Computed values

| Compound | System | Method | Remark | Result |
|---|---|---|---|---|
| oxidation of the Ge–H bond in the SiGe cluster model Ge(SiH3)3–H by ClO⁻ in water | 3 further explicit waters, etchant at 1 mol/L, one-step oxidation | LC-ωPBE-D3(BJ)/SMD//B3LYP-D4 | this method missed its lab check; the change with temperature is unreliable; B3LYP-D4 and ωB97M-V disagree, so the saddle may be misplaced; only the oxidant's O transfer was searched, and its Cl transfer may be much faster; ωB97M-V's barriers for Ge and SiGe are far above those from measured etch rates | base-10 logarithm of the per-bond Eyring rate in s⁻¹ at 80 °C and an etchant concentration of 1 mol L⁻¹ -8.5 |
| cleavage of the Si–N bond by aqueous H2F3⁻ in the Si(CH2SiH3)(OH)2-NHSiH3 cluster model of SiCN | 3 further explicit waters, etchant at 1 mol/L, associative path | LC-ωPBE-D3(BJ)/SMD//B3LYP-D4 | this method missed its lab check; the change with temperature is unreliable; ωB97M-V's Si-N barriers are far below those from measured etch rates | base-10 logarithm of the per-bond Eyring rate in s⁻¹ at 80 °C and an etchant concentration of 1 mol L⁻¹ 2.0 |
| the aqueous cleavage of the Si-O bond of SiF3-OTi(OH)3 (a cluster model of a silicate of Ti) by H3PO4 | 3 further explicit waters, etchant at 1 mol/L, associative path | ωB97M-V/C-PCM//B3LYP-D4 | this method missed its lab check; the change with temperature is unreliable; the vibrations don't confirm a saddle; the metal has fewer neighbors than in many solids, so may react far more easily than its film; the metal may hold too few waters; forms with a further bridge, which can be much lower, were left out | base-10 logarithm of the per-bond Eyring rate in s⁻¹ at 80 °C and an etchant concentration of 1 mol L⁻¹ 4.6; base-10 logarithm of the per-bond Eyring rate in s⁻¹ at 160 °C and an etchant concentration of 1 mol L⁻¹ 4.2 |
| cleavage of the Si–O bond by aqueous OH⁻ in the Si(OSiH3)(OH)2-OSiH3 cluster model of SiO2 | 2 further explicit waters, etchant at 1 mol/L, associative path | ωB97M-V/C-PCM//B3LYP-D4 | this method missed its lab check; the change with temperature is unreliable | base-10 logarithm of the per-bond Eyring rate in s⁻¹ at 80 °C and an etchant concentration of 1 mol L⁻¹ 5.2 |
| cleavage of the Si–N bond by aqueous H2F3⁻ in the Si(CH3)(OH)2-NHSiH3 cluster model of SiCN | 3 further explicit waters, etchant at 1 mol/L, associative path | r2SCAN-D4/SMD//B3LYP-D4 | this method missed its lab check; the change with temperature is unreliable; ωB97M-V's Si-N barriers are far below those from measured etch rates | base-10 logarithm of the per-bond Eyring rate in s⁻¹ at 80 °C and an etchant concentration of 1 mol L⁻¹ 3.8 |
| Si(NH2)(OH)2-NHSiH3 + NH4⁺/HF2⁻ reaction in water (Si–N cleavage, silicon nitride cluster model) | 3 further explicit waters, etchant at 1 mol/L, its parts already together, associative path | PBE0-D3(BJ)/SMD//B3LYP-D4 | this method missed its lab check; the change with temperature is unreliable; probably overstates the barrier, as another protonated group would leave first; ωB97M-V's Si-N barriers are far below those from measured etch rates | log10 of the pseudo-first-order Eyring rate constant per bond in s⁻¹ at 80 °C and 1 mol/L preassociated etchant 6.4 |
| aqueous HO2⁻ oxidizing the Si-Si bond of the SiGe model cluster Si(OH)3-Si(SiH3)(GeH3)2 | 3 further explicit waters, etchant at 1 mol/L, multistep oxidation | LC-ωPBE-D3(BJ)/SMD//B3LYP-D4 | this method missed its lab check; the change with temperature is unreliable | base-10 logarithm of the per-bond Eyring rate in s⁻¹ at 80 °C and an etchant concentration of 1 mol L⁻¹ 3.9 |
| reaction of SiHF2-SiH3 with H2O2/NH3 in water (Si-Si bond oxidation, silicon cluster model) | 3 further explicit waters, etchant at 1 mol/L, its parts already together, multistep oxidation | PBE0-D3(BJ)/SMD//B3LYP-D4 | this method missed its lab check; the change with temperature is unreliable | log10 of the pseudo-first-order Eyring rate constant per bond in s⁻¹ at 80 °C and 1 mol/L preassociated etchant 6.7 |
| the aqueous cleavage of the Si-N bond of Si(NH2)3-N(CH3)SiH3 (a cluster model of SiCN) by water | 3 further explicit waters, in pure water, associative path | r2SCAN-D4/SMD//B3LYP-D4 | this method missed its lab check; the change with temperature is unreliable; ωB97M-V's Si-N barriers are far below those from measured etch rates | log10(k_Eyring/s⁻¹) per bond at 80 °C in pure water 0.9; log10(k_Eyring/s⁻¹) per bond at 160 °C in pure water 1.5 |
| the aqueous cleavage of the B-O bond of B(OH)F-OSi(OH)3 (a cluster model of borosilicate glass) by H2F3⁻ | 3 further explicit waters, etchant at 1 mol/L, associative path | LC-ωPBE-D3(BJ)/SMD//B3LYP-D4 | this method missed its lab check; the change with temperature is unreliable; rough, as its top isn't a saddle | base-10 logarithm of the per-bond Eyring rate in s⁻¹ at 80 °C and an etchant concentration of 1 mol L⁻¹ 5.9 |
| Si–N scission of a water-solvated silicon nitride cluster (Si(OH)F2-NHSiH3) by H3PO4 in combination with the H3O⁺ cation | 3 further explicit waters, etchant at 1 mol/L, its parts already together, associative path | PBE0-D3(BJ)/SMD//B3LYP-D4 | this method missed its lab check; the change with temperature is unreliable; ωB97M-V's Si-N barriers are far below those from measured etch rates | log10 of the pseudo-first-order Eyring rate constant per bond in s⁻¹ at 80 °C and 1 mol/L preassociated etchant 3.1; log10 of the pseudo-first-order Eyring rate constant per bond in s⁻¹ at 160 °C and 1 mol/L preassociated etchant 3.0 |
| attack by H2O2, with retention of its O–O bond, that ruptures the Hf–O bond of a Hf(OH)2F-OHf(OH)3 cluster representing HfO2 in aqueous medium | 3 further explicit waters, etchant at 1 mol/L, a path on which the metal first binds the new group | ωB97M-V/C-PCM//B3LYP-D4 | this method missed its lab check; the metal has fewer neighbors than in many solids, so may react far more easily than its film; the metal may hold too few waters; ωB97M-V's barriers on metals are below measured ones; forms with a further bridge, which can be much lower, were left out | base-10 logarithm of the per-bond Eyring rate in s⁻¹ at 25 °C and an etchant concentration of 1 mol L⁻¹ -0.4 |